Q: What does r²SCAN give for a free-standing [100] nanowire (d = 2.35 nm) of aluminum in Fm-3m (109 atoms/cell)?
A: The mean bond-length relaxation (d_relaxed − d_ideal)/d_ideal from the ideal cut is -0.2 % and the max. NW cross-sectional width (nucleus to nucleus) is 23.0 Å.

Q: What does r²SCAN give for a free-standing 0.92 nm diameter [100] nanowire of Cu in Fm-3m (21 atoms per repeat)?
A: The mean bond-length relaxation (d_relaxed − d_ideal)/d_ideal from the ideal cut is -1.4 % and the max. NW cross-sectional width (nucleus to nucleus) is 7.8 Å.

Q: What does r²SCAN give for a free-standing 1.46 nm diameter [110] nanowire of NiAl in Pm-3m (58 atoms per repeat, as Al29Ni29)?
A: The mean bond-length relaxation (d_relaxed − d_ideal)/d_ideal from the ideal cut is -1.0 % and the max. NW cross-sectional width (nucleus to nucleus) is 13.6 Å.

Task: estimate the r²SCAN result for a free-standing [0001] nanowire (d = 0.96 nm) of molybdenum phosphide in P-6m2 (modeled as a periodic Mo8P8 cell of 16 atoms) (remark: magnetic here, unlike the bulk, perhaps spuriously).
Answer: mean bond-length relaxation (d_relaxed − d_ideal)/d_ideal from the ideal cut 0.0 % and max. NW cross-sectional width (nucleus to nucleus) 9.6 Å

Q: What does GGA-PBEsol give for a free-standing [111] nanowire (d = 0.42 nm) of cobalt aluminide in Pm-3m (modeled as a periodic Al3Co3 cell of 6 atoms)?
A: The mean bond-length relaxation (d_relaxed − d_ideal)/d_ideal from the ideal cut is -1.3 % and the max. NW cross-sectional width (nucleus to nucleus) is 2.7 Å.

Task: estimate the r²SCAN result for a free-standing 1.09 nm diameter [2-1-10] nanowire of WC in P-6m2 (26 atoms per repeat, as W13C13) (remark: magnetic here, unlike the bulk, perhaps spuriously).
Answer: mean bond-length relaxation (d_relaxed − d_ideal)/d_ideal from the ideal cut -2.3 % and max. NW cross-sectional width (nucleus to nucleus) 10.1 Å

Q: What does r²SCAN give for a free-standing [10-10] nanowire (d = 0.55 nm) of osmium in P6_3/mmc (8 atoms/cell) (remark: magnetic here, unlike the bulk, perhaps spuriously)?
A: The mean bond-length relaxation (d_relaxed − d_ideal)/d_ideal from the ideal cut is -4.8 % and the max. NW cross-sectional width (nucleus to nucleus) is 4.0 Å.

Q: What does GGA-PBEsol give for a free-standing [110] nanowire (d = 0.98 nm) of platinum in Fm-3m (14 atoms/cell)?
A: The mean bond-length relaxation (d_relaxed − d_ideal)/d_ideal from the ideal cut is -1.4 % and the max. NW cross-sectional width (nucleus to nucleus) is 8.0 Å.

Task: estimate the r²SCAN result for a free-standing 0.58 nm diameter [100] nanowire of RhAl in Pm-3m (6 atoms per repeat, as Al3Rh3).
Answer: mean bond-length relaxation (d_relaxed − d_ideal)/d_ideal from the ideal cut -3.3 % and max. NW cross-sectional width (nucleus to nucleus) 4.4 Å

Q: What does r²SCAN give for a free-standing [111] nanowire (d = 0.79 nm) of titanium nitride in Fm-3m (modeled as a periodic Ti19N19 cell of 38 atoms) (remark: magnetic here, unlike the bulk, perhaps spuriously)?
A: The mean bond-length relaxation (d_relaxed − d_ideal)/d_ideal from the ideal cut is -3.4 % and the max. NW cross-sectional width (nucleus to nucleus) is 6.5 Å.

Q: What does r²SCAN give for a free-standing 0.42 nm diameter [100] nanowire of TiSi in Pnma (6 atoms per repeat, as Ti3Si3) (remark: partly reconstructed from the ideal cut; magnetic here, unlike the bulk, perhaps spuriously)?
A: The mean bond-length relaxation (d_relaxed − d_ideal)/d_ideal from the ideal cut is -3.9 % and the max. NW cross-sectional width (nucleus to nucleus) is 3.0 Å.

Task: estimate the r²SCAN result for a free-standing [110] nanowire (d = 0.47 nm) of scandium trialuminide in Pm-3m (modeled as a periodic Al4Sc2 cell of 6 atoms).
Answer: mean bond-length relaxation (d_relaxed − d_ideal)/d_ideal from the ideal cut -2.4 % and max. NW cross-sectional width (nucleus to nucleus) 3.3 Å

Q: What does r²SCAN give for a free-standing 1.02 nm diameter [110] nanowire of NiSi2 in Fm-3m (24 atoms per repeat, as Ni8Si16)?
A: The mean bond-length relaxation (d_relaxed − d_ideal)/d_ideal from the ideal cut is -1.5 % and the max. NW cross-sectional width (nucleus to nucleus) is 9.3 Å.

Q: What does r²SCAN give for a free-standing [110] nanowire (d = 1.84 nm) of IrAl in Pm-3m (modeled as a periodic Al42Ir42 cell of 84 atoms)?
A: The mean bond-length relaxation (d_relaxed − d_ideal)/d_ideal from the ideal cut is -0.7 % and the max. NW cross-sectional width (nucleus to nucleus) is 17.7 Å.

Q: What does r²SCAN give for a free-standing [10-10] nanowire (d = 1.23 nm) of tantalum nitride in P-6m2 (modeled as a periodic Ta28N28 cell of 56 atoms) (remark: magnetic here, unlike the bulk, perhaps spuriously)?
A: The mean bond-length relaxation (d_relaxed − d_ideal)/d_ideal from the ideal cut is -2.0 % and the max. NW cross-sectional width (nucleus to nucleus) is 11.5 Å.

Task: estimate the r²SCAN result for a free-standing [100] nanowire (d = 1.01 nm) of tungsten in Im-3m (16 atoms/cell).
Answer: mean bond-length relaxation (d_relaxed − d_ideal)/d_ideal from the ideal cut -2.2 % and max. NW cross-sectional width (nucleus to nucleus) 9.0 Å